Simulation summary

According to r2SCAN+U, NiTiTeO6 [P-31c] (at 300 K) has a lattice thermal conductivity of 7.7 W/(m K), an isotopically pure lattice thermal conductivity of 7.8 W/(m K), a lattice thermal conductivity in 100 nm grains of 5.0 W/(m K), a lattice thermal diffusivity of 2.8 mm²/s, an isochoric heat capacity of 2.75 MJ/(m³ K) and a heat capacity weighted anharmonic linewidth percent of frequency of 1.8.